| compound | space group | case | functional | remark | specific surface energy [J/m²] |
|---|---|---|---|---|---|
| Rb$_{2}$CdCl$_{2}$Br$_{2}$ | I4/mmm, No. 139 | (100) face, film thickness 10.4 Å | BEEF-vdW | doubtful: it includes the strain energy of another functional's geometry | 0.21 |
| Cd5SSe2Te2 | Cm | (010) surface, 4.4 Å film | PBEsol+D3 | doubtful: it includes the strain energy of another functional's geometry | 0.42 |
| Ta3Mo | Pmma | (100) surface, 4.6 Å film | r²SCAN+SOC | doubtful: it includes the strain energy of another functional's geometry | 2.75 |
| PdAgZn2 | P4/mmm | (110) surface, 6.0 Å film | vdW-DF2 | doubtful: it includes the strain energy of another functional's geometry | 0.79 |